First-principles data

Q: What does r2SCAN+rVV10 give for the reaction O-H* + HfCl4 → O-HfCl3* + HCl at a full inhibitor layer of butylphosphonic acid (bound by BuPO3H2 + OH* → PC4H10O3* + H2O; 1.4 per nm²) on amorphous WO3 with 4.1 OH per nm² (a model of tungsten's native oxide) (1.46 nm² cell) (remark: one patch of a glass that a learned potential made)?
A: The Bader partial charge on the reacting H atom in the transition-state structure is 0.50 e, the Bader partial charge on the reacting Hf atom in the transition-state structure is 2.54 e and the Bader partial charge on the reacting Cl atom in the transition-state structure is -0.54 e.

Q: What does r2SCAN+rVV10 give for the reaction [C8H17O3P]H* + HfCp(NMe2)3 → [C8H17O3P]Hf(C5H5)(NMe2)2* + HNMe2 (HfCp(NMe2)3 = (cyclopentadienyl)tris(dimethylamido)hafnium) at a full inhibitor layer of octylphosphonic acid (bound by OctPO3H2 + NH2* → PC8H18O3* + NH3; 4.3 per nm²), less one molecule per cell, on a-Si₃N₄ with an areal density of 4.3 per nm² for NH₂ and 4.3 per nm² for NH (1.16 nm² surface unit cell) (remark: one patch of a glass that a learned potential made; the reference layer relaxed to a lower form; the slab has a lower form)?
A: The Bader partial charge on the reacting H atom in the transition-state structure is 0.65 e, the Bader partial charge on the reacting O atom in the transition-state structure is -1.44 e, the Bader partial charge on the reacting Hf atom in the transition-state structure is 2.43 e and the Bader partial charge on the reacting N atom in the transition-state structure is -1.25 e.